B at the C position (B_C) in 4H-SiC [P6_3mc] (4H polytype, charge +1, spin 1, on the quasi-cubic site of C, about Cs symmetry, nucleus: C with 4 Si at 1.88 to 1.90 Å, 3.09 Å from the atom with the most spin, mean of 4 alike) was studied in PBEsol on HSE06 geometries (remark: the ground state is unsure), where its isotropic ¹³C hyperfine coupling a equals 3.22 MHz, its axial ¹³C hyperfine coupling b (A∥ = a + 2b) equals 2.71 MHz and its net spin on the atom (in its Voronoi cell) equals 0.066 electrons.